crystal  symmetry  method  random-phase approximation energy of formation relative to the DFT value [eV atom⁻¹]
orthorhombic SrRuO$_{3}$  -  derived from VASP (r2SCAN) and from the RPA on formation and cohesion (on r2SCAN's orbitals)  0.11
211 MAX phase V$_{2}$AlC  -  derived from ABINIT (r2SCAN) and from the RPA on formation and cohesion (on r2SCAN's orbitals)  0.034
ZrTiC  C2/m  derived from our DFT code (r2SCAN) and from the RPA on formation and cohesion (on r2SCAN's orbitals)  0.019
Ti6PtGa  Pm-3  derived from VASP (r2SCAN) and from the RPA on formation and cohesion (on r2SCAN's orbitals)  0.052
Zr6RhTe2  P-62m  derived from VASP (r2SCAN) and from the RPA on formation and cohesion (on r2SCAN's orbitals)  0.017
V$_{2}$B  I4/mcm, no. 140  derived from our DFT code (r2SCAN) and from the RPA on formation and cohesion (on r2SCAN's orbitals)  0.038
MoCoB  Pnma, no. 62  derived from our DFT code (r2SCAN) and from the RPA on formation and cohesion (on r2SCAN's orbitals)  -0.021
YTaGe  P4/nmm, no. 129  derived from our DFT code (r2SCAN) and from the RPA on formation and cohesion (on r2SCAN's orbitals)  0.017